Computed values

the orthorhombic Al2ZrGe(111) surface [Pmma] was studied in DFT (r2SCAN), where its work function equals 4.1 eV.

Within r2SCAN+rVV10, the (312) surface of Zr2Si [I4/mcm] is found to have a work function of 3.8 eV.

Within DFT (r2SCAN), the triclinic Ti8GeSi7(11-1) surface [P-1] is found to have a work function of 4.0 eV.

the orthorhombic TcTiSi(210) surface [Pnma] was studied in DFT (r2SCAN), where its work function equals 4.7 eV.

the trigonal Al7CuZr4(11-20) surface [P-3m1] was studied in DFT (r2SCAN), where its work function equals 4.2 eV.

the hexagonal Th3La2Ge3C(10-10) surface [P6_3/mcm] was studied in DFT (r2SCAN), where its work function equals 3.8 eV.

Within DFT (r2SCAN), the (001) surface of Ni7Pt4Te [I4/mmm] is found to have a work function of 4.4 eV.

the orthorhombic NiSc(111) surface [Cmcm] (no spin) was studied in DFT (r2SCAN), where its work function equals 3.6 eV.

Within DFT (r2SCAN), the trigonal Ti2HfN3(10-12) surface [P-3m1] is found to have a work function of 2.5 eV.

the orthorhombic NiUSi2(001) surface [Cmcm] was studied in DFT (r2SCAN), where its work function equals 4.0 eV.

Within DFT (r2SCAN), the (11-1) surface of TiW2O6 [P21/c] is found to have a work function of 5.1 eV.

The (001) surface of BaLa3Ga4 [Pmmn] was studied in DFT (r2SCAN), where its work function equals 2.0 eV.